orthorhombic HfO$_2$ (space group Pca2$_1$, #29), C$_{\mathrm{O}}$-Y$_{\mathrm{Hf}}$, charge 0, spin 1/2, on the O site with 4 Hf at a mean 2.18 Å, about C1 symmetry, nucleus: Hf with 7 O at 1.99 to 2.26 Å, 4.54 Å from the atom with the most spin by DD-PBE0 on HSE06 geometries (remark: the electron may be partly the host's own; the isotropic part lacks core polarization) => ¹⁷⁷Hf isotropic hyperfine parameter a$_{iso}$ 10.2 MHz, ¹⁷⁷Hf dipolar HFC A$_{dip}$ (A∥ = A$_{iso}$ + 2A_dip) 0.90 MHz